| crystal | system | functional | remark | result |
|---|---|---|---|---|
| bismuth-doped 4H-SiC (P6_3mc) with [Bi_Si] = 3.8×10²⁰ cm⁻³ (0.781% of that sublattice) | neutral dopant in a periodic supercell, quasi-cubic site with 4 C neighbors, undoped r2SCAN lattice parameters, 3m site symmetry, without SOC | r²SCAN | not checked against measurements; another form is close in energy, and other methods may prefer it | ΔE on doping of the lowest split CBM level (minority spin) -0.238 eV; minority-spin spectral weight of the lowest CBM sublevel 13 %; change in energy with doping of the next-to-lowest level split from the bottom of the conduction band, for minority spin -0.024 eV; spectral weight of the 2nd-lowest sublevel of the split CB edge for minority spin 66 %; energy shift with doping of the third-lowest level split from the conduction band edge (minority spin) 0.062 eV; spectral weight of the third-lowest CBM-derived level (minority spin) 17 % |
| manganese-doped 4H-SiC (P6_3mc) containing 1.3×10²¹ cm⁻³ of substitutional Mn_Si (2.78% of that sublattice) | neutral dopant in a periodic supercell, quasi-cubic site with 4 C neighbors, undoped r2SCAN lattice parameters, 3m site symmetry, without SOC | HSE06 on r²SCAN geometries | not checked against measurements; another form is close in energy, and other methods may prefer it | ΔE on doping of the lowest split CBM level (minority spin) -0.125 eV; minority-spin spectral weight of the lowest CBM sublevel 61 %; change in energy with doping of the next-to-lowest level split from the bottom of the conduction band, for minority spin 0.109 eV; spectral weight of the 2nd-lowest sublevel of the split CB edge for minority spin 30 % |